DFT results

formula, symmetry, case, theory, remark, yttrium 3d core-electron binding energy minus its value at the same site in the defect-free lattice [eV], Y 3d core-level shift with respect to the site-averaged pristine bulk value [eV]
cubic yttrium oxide, "Ia-3, cubic", "vacancy-hydrogen pair (V_O–H_i), charge +1, atom: Y with 5 O at 2.19 to 2.30 Å and 1 H at 2.38 Å, 2.4 Å from the defect", PBEsol ΔSCF on r2SCAN geometries, "such values missed their lab check, which had only other elements; the H fills the vacancy", 0.39, 0.37